Calculated properties

formula & system & functional & remark & initial-state O 1s core-level binding energy shift relative to the O average in the defect-free film [eV] & O 1s binding energy shift without final-state effects, relative to the same atom in the absence of the defect [eV] \\
\hline
amorphous In-Ga-Zn oxide (In:Ga:Zn = 1:2:1) & O atom (bonded to 3 Ga; to 3 Ga and 1 Zn without the defect; 3.85 Å from the defect) at an O vacancy with one H 3.3 Å away (charge -1; as H on metal; the missing O was bonded to 2 Ga and 1 Zn; the metals nearest to the vacant site are In at 1.5 Å, Ga at 1.8 Å, Zn at 2.1 Å, In at 3.2 Å and Ga at 3.3 Å) & DFT (r2SCAN) & not checked against measurements; a learned potential made the glass; metals trap two of the electrons, and in HSE06 such forms are almost never as stable as charge +1; without the cell's charged background, about 0.2 eV higher per unit of positive charge; with the core hole its sign may differ & -0.19 & -0.14 \\
amorphous In-Ga-O with In:Ga = 2:1 & O atom (bonded to 4 In; 3.54 Å from the defect) at interstitial H (charge -1; as a hydroxyl; nearest metals Ga at 2.3 Å, In at 2.4 Å, In at 2.5 Å, In at 2.7 Å and In at 2.8 Å) & DFT (r2SCAN) & not checked against measurements; a learned potential made the glass; it may ionize in a larger cell; metals trap two of the electrons, and in HSE06 such forms are almost never as stable as charge +1; without the cell's charged background, about 0.2 eV higher per unit of positive charge; with the core hole its sign may differ & -0.72 & -0.34 \\
amorphous InGaZnO_x (In/Ga/Zn molar ratio 1/3/2) & O atom (bonded to 3 Ga; 3.48 Å from the defect) at an O vacancy holding two H (charge 0; as two H on metals; the missing O was bonded to 1 Ga and 3 Zn; nearest metals Zn at 1.7 Å, Zn at 2.0 Å, Ga at 2.3 Å, Zn at 2.9 Å and Ga at 3.2 Å) & DFT (r2SCAN) & not checked against measurements; a learned potential made the glass; with the core hole its sign may differ & 0.29 & -0.44 \\
amorphous In-Zn-O with In:Zn = 1:2 & O atom (bonded to 2 In and 2 Zn; 3.60 Å from the defect) at interstitial H (charge +1; as a hydroxyl; nearest metals Zn at 2.5 Å, Zn at 2.6 Å, Zn at 2.6 Å, Zn at 2.7 Å and Zn at 2.9 Å) & DFT (r2SCAN) & not checked against measurements; a learned potential made the glass; without the cell's charged background, about 0.2 eV higher per unit of positive charge; with the core hole its sign may differ & 0.33 & 0.11 \\
amorphous In-Zn-O with In:Zn = 1:1 & O atom (bonded to 3 In and 1 Zn; 3.93 Å from the defect) at an O vacancy holding two H (charge +2; as one H on metal and a hydroxyl; the missing O was bonded to 3 In and 1 Zn; nearest metals Zn at 1.8 Å, In at 2.2 Å, In at 2.3 Å, In at 2.8 Å and In at 3.0 Å) & DFT (r2SCAN) & not checked against measurements; a learned potential made the glass; without the cell's charged background, about 0.2 eV higher per unit of positive charge; with the core hole its sign may differ & 0.06 & 0.10 \\
amorphous In-Ga-O with In:Ga = 1:2 & O atom (bonded to 1 In and 2 Ga; 2.38 Å from the defect) at interstitial H (charge -1; as H on metal; nearest metals Ga at 1.5 Å, Ga at 2.8 Å, Ga at 3.0 Å, Ga at 3.3 Å and In at 3.4 Å) & DFT (r2SCAN) & not checked against measurements; a learned potential made the glass; usually not the lowest form at this charge; without the cell's charged background, about 0.2 eV higher per unit of positive charge; with the core hole its sign may differ & -0.16 & -0.17 \\
amorphous In-Ga-Zn oxide (In:Ga:Zn = 1:1:2) & O atom (bonded to 2 In, 1 Ga and 1 Zn; 2.49 Å from the defect) at an O vacancy holding two H (charge 0; as two H on metals; the missing O was bonded to 1 In, 1 Ga and 2 Zn; nearest metals In at 2.1 Å, Zn at 2.1 Å, Zn at 2.1 Å, Ga at 2.5 Å and Zn at 3.4 Å) & DFT (r2SCAN) & not checked against measurements; a learned potential made the glass; with the core hole its sign may differ & 0.43 & 0.28 \\
amorphous InGaZnO_x (In/Ga/Zn molar ratio 1/4/1) & O atom (bonded to 1 In and 2 Ga; to 3 Ga without the defect; 3.79 Å from the defect) at an O vacancy holding one H (charge -1; as H on metal; the missing O was bonded to 1 In, 1 Ga and 2 Zn; nearest metals Zn at 1.9 Å, Zn at 2.0 Å, Ga at 2.2 Å, In at 2.2 Å and Ga at 3.4 Å) & DFT (r2SCAN) & not checked against measurements; a learned potential made the glass; metals trap two of the electrons, and in HSE06 such forms are almost never as stable as charge +1; includes a lasting rearrangement of the glass; without the cell's charged background, about 0.2 eV higher per unit of positive charge; with the core hole its sign may differ & -0.30 & -0.47 \\
amorphous In-Ga-Zn oxide (In:Ga:Zn = 2:3:1) & O atom (bonded to 1 In, 2 Ga and 1 Zn; 3.04 Å from the defect) at an O vacancy holding one H (charge +1; as H on metal; the missing O was bonded to 1 In, 1 Ga and 2 Zn; nearest metals Zn at 1.9 Å, Zn at 2.0 Å, Ga at 2.1 Å, In at 2.4 Å and In at 3.3 Å) & DFT (r2SCAN) & not checked against measurements; a learned potential made the glass; without the cell's charged background, about 0.2 eV higher per unit of positive charge; with the core hole its sign may differ & 0.74 & 0.07 \\
glassy InGaZnO4 & O atom (bonded to 1 In, 1 Ga and 2 Zn; 2.69 Å from the defect) at an O vacancy with one H 2.3 Å away (charge -1; as H on metal; the missing O was bonded to 1 In and 2 Ga; the metals nearest to the vacant site are Ga at 1.5 Å, Zn at 1.6 Å, Zn at 2.3 Å, Ga at 2.5 Å and Ga at 3.0 Å) & DFT (r2SCAN) & not checked against measurements; a learned potential made the glass; metals trap two of the electrons, and in HSE06 such forms are almost never as stable as charge +1; without the cell's charged background, about 0.2 eV higher per unit of positive charge; with the core hole its sign may differ & 0.50 & 0.12 \\
amorphous In-Ga-Zn oxide (In:Ga:Zn = 3:1:2) & O atom (neighbours Ga at 1.85 Å (which has 4 O), Zn at 1.96 Å (3 O), In at 2.06 Å (5 O), Zn at 2.43 Å (6 O); 2.9 Å from the defect) at an O vacancy holding two H (charge 0; as two H on metals; the missing O was bonded to 1 In and 2 Zn; nearest metals Zn at 2.0 Å, In at 2.0 Å, Zn at 2.3 Å, In at 3.2 Å and Ga at 3.5 Å) & DFT (r2SCAN) & not checked against measurements; a learned potential made the glass; with the core hole its sign may differ & 0.36 & 0.22 \\
amorphous Ga-Zn oxide (Ga:Zn = 5:1) & O atom (bonded to 2 Ga and 1 Zn; 3.17 Å from the defect) at interstitial H (charge -1; as a hydroxyl; nearest metals Zn at 2.3 Å, Ga at 2.3 Å, Ga at 2.4 Å, Ga at 2.7 Å and Ga at 3.0 Å) & DFT (r2SCAN) & not checked against measurements; a learned potential made the glass; metals trap two of the electrons; includes a lasting rearrangement of the glass; without the cell's charged background, about 0.2 eV higher per unit of positive charge; with the core hole its sign may differ & -0.41 & 0.04 \\